Calculated properties

LDA run on CoPdHf3Si4 [Cm] (remark: doubtful: it includes the strain energy of another functional's geometry) finished: ΔE_mix vs. C2/m Co2Hf3Si4 and C2/m Pd2Hf3Si4 = 19.03 meV per atom